compound & theory & remark & log10 of the reaction probability per collision from the gas (300 °C) \\
\hline
reaction Mo(C6H6)2* → Mo(cyclo[CCHCHCHCHCH])(C6H6)* + H* on Si-terminated Mo3Si(110) & harmonic transition-state theory on r2SCAN+rVV10//rev-vdW-DF2 & the same calculation in rev-vdW-DF2 missed its lab check on barriers; the barrier may be too low, as DFT didn't follow the whole path & -0.4 \\